We ran r²SCAN on the (101̄) face of Ba₂GeTe₂Se₂ in P2₁/m (remark: on (10−1), nearest to Te) and found that its r2SCAN activation energy for dissociation of adsorbed CH₄ is 3.50 eV, its energy barrier for dissociating gaseous CH₄ on the surface (r²SCAN) is 3.354 eV and its CH₄ dissociation TS energy (r2SCAN) is 3.35 eV.

When the (001) surface of Ta6Mo5Pt in Immm is calculated with r²SCAN (remark: on the Ta2MoPt side of (001), next to Mo and Ta), the r2SCAN activation energy for dissociation of adsorbed CH₄ is 0.60 eV, the energy barrier for dissociating gaseous CH₄ on the surface (r²SCAN) is 0.545 eV, the DFT-r2SCAN energy of side-by-side CH₄ dissociation products is -0.83 eV and the CH₄ dissociation TS energy (r2SCAN) is 0.55 eV.